Simulation summary

* triclinic FeCsSi₂O₆ (space group P1, No. 1): r2SCAN+U volume 16 Å³ per atom
* MnAuF5 (space group P4/mmm): r2SCAN+U energy of formation -2.0 eV per atom